Sr$_{3}$Ga$_{2}$N$_{4}$ (Pnna, no. 52) / hybrid DFT (HSE06) / magnetic moment per atom: 0.00 Bohr magnetons per atom
LaNi2In2 (P4/nmm), (102) surface, no spin / DFT (r2SCAN) (remark: perhaps lowered by a distortion) / specific surface energy: 1.09 J m⁻²